formula, symmetry, case, theory, remark, result
6H-SiC, P63mc, -1% biaxial strain in the (0001) plane, PET-OMat-S+D3(BJ) (machine-learned potential), -, "energy relative to the unstrained cell 3.974 meV/atom; mean in-plane stress, positive in tension -6.309 GPa"
BiSbSTe₂, No. 8, "+1.6% biaxial strain in the (100) plane, other dimensions held", PET-OMat-S+D3(BJ) (machine-learned potential), -, "energy relative to the unstrained cell 4.160 meV/atom; mean in-plane stress, positive in tension 1.340 GPa"
wurtzite indium mononitride, No. 186, +1.5% biaxial strain in the (0001) plane, DFT (PBEsol), -, "energy relative to the unstrained cell 5.053 meV/atom; mean in-plane stress, positive in tension 3.572 GPa"
wurtzite cuprous hydride, -, +2% biaxial strain in the (10-10) plane, DFT (PBEsol), -, "energy relative to the unstrained cell 2.524 meV/atom; mean in-plane stress, positive in tension 2.843 GPa"
Pt₃S₄Se₂, No. 164, +3% biaxial strain in the (0001) plane, HSEsol, doubtful: it includes the strain energy of another functional's geometry, energy relative to the unstrained cell 64.88 meV/atom
ordered Sn₀.₅Ge₀.₅O₂, No. 13, "-3.6% biaxial strain in the (100) plane, other dimensions held", rigid-ion Morse (force field), -, "energy relative to the unstrained cell 52.35 meV/atom; mean in-plane stress, positive in tension -24.01 GPa"
α-moly disilicide, -, +1% biaxial strain in the (110) plane, CHGNet 0.3.0 (machine-learned potential), -, "energy relative to the unstrained cell 1.648 meV/atom; mean in-plane stress, positive in tension 2.092 GPa"
GeS₂ (germanium disulphide), No. 137, -4.5% biaxial strain in the (001) plane, PBE+D3(BJ), -, "energy relative to the unstrained cell 40.84 meV/atom; mean in-plane stress, positive in tension -7.054 GPa"
CuPt-ordered In₀.₅Ga₀.₅As, -, +1.6% biaxial strain in the (0001) plane, DFT (PBEsol), -, "energy relative to the unstrained cell 4.808 meV/atom; mean in-plane stress, positive in tension 1.939 GPa"
In2AlN3, Imm2, "-3.6% uniaxial strain along [001], other dimensions held", SevenNet-l3i5+D3(BJ) (machine-learned potential), -, "energy relative to the unstrained cell 10.80 meV/atom; uniaxial stress, positive in tension -7.099 GPa"
Mg₆Zn₂CN, No. 123, -0.8% biaxial strain in the (100) plane, PET-OMat-S (machine-learned potential), -, "energy relative to the unstrained cell 0.923 meV/atom; mean in-plane stress, positive in tension -1.153 GPa"
ordered In₀.₅Ga₁.₅O₃, No. 146, +3% biaxial strain in the (0001) plane, PET-OMAD-S+D3(BJ) (machine-learned potential), -, "energy relative to the unstrained cell 22.71 meV/atom; mean in-plane stress, positive in tension 11.43 GPa"
Fe₃O₄ (ferrosoferric oxide), No. 227, -0.8% biaxial strain in the (110) plane, PET-OMat-S (machine-learned potential), not the ground state, "energy relative to the unstrained cell 1.352 meV/atom; mean in-plane stress, positive in tension -2.225 GPa"
Cd10SSe9, Cm, +4.5% shear strain between [010] and [100], SevenNet-0 (machine-learned potential), -, energy relative to the unstrained cell 2.791 meV/atom; shear stress 0.667 GPa
CoNi2Si6, Immm, "+2.25% biaxial strain in the (001) plane, other dimensions held", GFN1-xTB (tight binding), -, "energy relative to the unstrained cell 10.92 meV/atom; mean in-plane stress, positive in tension 4.812 GPa"
GeSi₂N₄, No. 11, +0.8% biaxial strain in the (001) plane, GFN1-xTB (tight binding), -, "energy relative to the unstrained cell 1.375 meV/atom; mean in-plane stress, positive in tension 2.379 GPa"
CsK₂ScV₂O₈, No. 164, -1% uniaxial strain along [11-20], PET-OMat-S+D3(BJ) (machine-learned potential), -, "energy relative to the unstrained cell 0.534 meV/atom; uniaxial stress, positive in tension -1.081 GPa"
ordered Ge₀.₇₅Si₀.₂₅O₂, No. 148, +1.2% biaxial strain in the (0001) plane, SevenNet-l3i5 (machine-learned potential), -, "energy relative to the unstrained cell 3.979 meV/atom; mean in-plane stress, positive in tension 6.062 GPa"
ordered In₀.₂Al₀.₈As₀.₈Sb₀.₂, No. 44, -2.4% uniaxial strain along [100], MACE-MPA-0 (machine-learned potential), -, "energy relative to the unstrained cell 3.679 meV/atom; uniaxial stress, positive in tension -1.922 GPa"
Li₄AgInSn₂, No. 166, +0.75% uniaxial strain along [11-20], PET-OMat-S (machine-learned potential), -, "energy relative to the unstrained cell 0.079 meV/atom; uniaxial stress, positive in tension 0.210 GPa"
ordered Ga₀.₇₅Al₀.₂₅As, No. 25, -1% biaxial strain in the (100) plane, GFN1-xTB (tight binding), -, "energy relative to the unstrained cell 1.584 meV/atom; mean in-plane stress, positive in tension -1.124 GPa"
Sc2InGaO6, Cm, "+1.5% uniaxial strain along [010], other dimensions held", MACE-MPA-0 (machine-learned potential), -, "energy relative to the unstrained cell 1.737 meV/atom; uniaxial stress, positive in tension 2.954 GPa"
ordered Hf₀.₇₅Zr₀.₂₅O₂, No. 38, -2.4% uniaxial strain along [010], PET-OMAD-S (machine-learned potential), -, "energy relative to the unstrained cell 5.055 meV/atom; uniaxial stress, positive in tension -6.234 GPa"
BaSrHf2O6, Fm-3m, -3.6% biaxial strain in the (001) plane, MACE-MPA-0+D3(BJ) (machine-learned potential), -, "energy relative to the unstrained cell 49.17 meV/atom; mean in-plane stress, positive in tension -16.62 GPa"